Within SevenNet-l3i5 (machine-learned potential), As_{Ge} in ordered Ge0.125Si0.875 in R3, #146 (1 out of 4) is found to have a substitution energy E_sub of -0.07 eV. The (1 0 0) surface plane of ordered Mg0.2Cd0.2Zn0.6Se in Imm2, #44 (film thickness 6.1 Å) was studied in BLYP, where its IP equals 5.26 eV. Al3Ga2InP6 in Cm, #8 was studied in GGA-PBE, where its crystal density equals 3.326 g/cm³, its mean NN distance equals 2.393 Å, its lattice parameter a equals 6.832 Å, its b lattice parameter equals 11.84 Å, its c equals 6.824 Å and its angle β between the conventional lattice vectors a and c equals 109.5 °. Within GGA-PBEsol, a neutral Se interstitial in trigonal Se in P3221 (27-atom cell, from the pure elements) (remark: doubtful) is found to have an E_form of 2.04 eV. AlCuSSe in Cc, #9 was studied in GGA-PBE, where its lattice parameter a equals 7.767 Å, its b lattice parameter equals 7.768 Å, its c equals 6.639 Å, its crystal density equals 4.095 g/cm³, its mean NN distance equals 2.326 Å and its angle β between the conventional lattice vectors a and c equals 125.3 °. Within r²SCAN, AlGaInO6Sc in R3, #146 is found to have a max. Γ phonon freq. (computed cell) of 690.0 cm^-1 and a mixing enthalpy with respect to R3 Sc2InGaO6 and R3 Al2InGaO6 of -1.471 meV/atom. The (11-20) surface of NaSbTe2 in P3m1 (7.8 Å film) was studied in r²SCAN (remark: doubtful: the cells may differ in a second way, such as a distortion that only some of them made, so their differences needn't come from the stated change), where its IP equals 5.25 eV. Within GGA-PBEsol, the (1 0 0) surface plane of ordered Sc0.5In0.5N in C2/m, #12 (film thickness 14.5 Å) is found to have a workfunction of 3.95 eV. Within SevenNet-0+D3(BJ) (machine-learned potential), InAlO3 in Cm is found to have a G_Hill of 54.66 GPa, a Hill Young's modulus E_H of 139.3 GPa, a max. Γ phonon freq. (computed cell) of 751.3 cm^-1, a ν (Hill average) of 0.275, a polycrystalline P-wave velocity of 5.603 km/s and an isotropic aggregate V_S of 3.123 km/s. A neutral Al-on-Sc antisite (site 1 of 2) in Sc4AlN5 in R-3m (40-atom cell, from the pure elements) was studied in GGA-PBE, where its E_form equals 1.99 eV. Within GGA-PBEsol, the (0 1 0) surface plane of N2OSi2 in Cmc2_1, #36 (film thickness 11.0 Å) is found to have an IP of 6.62 eV. Within GGA-PBEsol, ordered CsMg0.5Zn0.5F3 in Fm-3m, #225 is found to have an isotropic aggregate V_S of 2.622 km/s and a θ_D from elastic constants of 355.7 K. Within GGA-PBE, the (11-20) surface plane of CsFLaN in R3m, #160 (film thickness 5.8 Å) is found to have an IP of 1.90 eV. Within GGA-PBE, a neutral Al vacancy in La2CrAlO6 in R-3 (40-atom cell) is found to have an average nearest-neighbor outward relaxation at the defect site of 0.173 Å and a largest displacement of a host atom of 0.189 Å. A free-standing 2D crystal of MoSeTe in P6_3mc, #186 (3-layer slab) was studied in rev-vdW-DF2 (remark: doubtful), where its EA equals 5.51 eV. Within DFT-LDA, the (11-20) surface plane of C2SiZr in P3m1, #156 (film thickness 6.6 Å) is found to have an EA of 3.96 eV. Within DFT-LDA, Fe2MnNi in P4/mmm, #123 (remark: doubtful) is found to have a polycrystalline P-wave velocity of 6.932 km/s, an isotropic aggregate V_S of 3.894 km/s and a θ_D from elastic constants of 598.9 K. Within GGA-PBE, Al2As2GaP in Cm, #8 is found to have a K_0 of 70 GPa. AlGaSr in P-6m2, #187 was studied in GGA-PBEsol, where its volume per atom equals 26.2 A^3/atom. Within GGA-PBE, Al5As5GaP in P3m1, #156 is found to have a lattice parameter a of 3.743 Å and a c of 18.23 Å. AlGa2Sb3 in P3m1, #156 was studied in GGA-PBEsol, where its lattice parameter a equals 4.317 Å and its c equals 21.35 Å. A free-standing 2D crystal of ordered Sn0.5Ge0.5S0.25Se0.75 in Pm, #6 (2-layer slab) was studied in GLLB-SC, where its electron effective mass equals 0.47 m_0. BrIn2P in Pmn2_1, #31 was studied in PET-OMat-S+D3(BJ) (machine-learned potential), where its K_0 equals 16 GPa. Within MACE-MPA-0 (machine-learned potential), BiCdIS2 in C2/m, #12 is found to have a θ_D from elastic constants of 165.4 K.